Simulation summary

formula  space group  case  functional  result  expt.
tin monocarbide (SnC)  F4̄3m  in the unit cell of WC  DFT-PBE  average nearest-neighbor distance ⟨d_NN⟩ 2.036 Å; average distance from the Sn site to its 4 nearest neighbors 2.036 Å  -
Br₂LaZr  -  two-dimensional crystal, isotropic in-plane strain of +1.2%  PET-OMat-S (machine-learned potential)  E(ε) − E(0) 2.419 meV atom⁻¹; mean in-plane 2D stress (positive = tensile) 0.957 N/m  -
Ni2AuSn  P4/mmm  -  DFT (r2SCAN)  mean density of states in a window of roughly ±0.2 eV centred on E_F 0.560 states/eV per atom; mean carrier speed at the Fermi energy 4.061 10⁵ m/s  -
S₃SeTe₂Zn₆  P3m1  (0001) plane strained biaxially by +1.6%, remaining dimensions unchanged  HSE06@PBE  calculated lowest direct bandgap 1.240 eV  -
MoS2  -  sheet, +1.6% uniaxial strain in its plane, at right angles to a shortest lattice vector  DFT-PBEsol  E(ε) − E(0) 2.774 meV atom⁻¹; uniaxial stress (tension positive) 2.048 N/m  -
ordered ZnS₀.₂₅Se₀.₅Te₀.₂₅  Pmm2  -  DFT-PBEsol  directional harmonic mean hole mass ⟨1/m_h*⟩⁻¹ 0.236 m_e; G_VRH 28.44 GPa; Hill-averaged Young's modulus 74.37 GPa  -
Pd5InAs  P4/mmm  +2% biaxial strain in the (001) plane, other dimensions held  MACE-MPA-0 (machine-learned potential)  E(ε) − E(0) 11.11 meV atom⁻¹; average in-plane stress (tensile positive) 5.061 GPa  -
γ-diindium trisulfide  P3̄m1  ε_biax = +1% in the (0001) plane  GLLB-SC  calculated lowest direct bandgap 1.919 eV  unstrained In2S3 (β, I41/amd): smallest direct gap = 2.03 eV (300 K, optical)